formula	system	theory	remark	core-level Ga 2p binding-energy shift (relative to the same atom without the defect) [eV]
a-SiO$_2$-coated a-InGaZnO$_4$	Ga atom (bonded to 3 O at 1.82 to 1.94 Å and 1 In at 2.59 Å; 1.5 Å from the defect's centre; 2.4 Å into the amorphous InGaZnO4 from the interface) at an O vacancy (charge 0; 1.3 Å into the amorphous InGaZnO4 from the interface) in a stack	r2SCAN ΔSCF on HSE06 geometries	atoms' shifts narrowly missed their lab check; one small model of the interface; includes a wider rearrangement of the stack	-0.72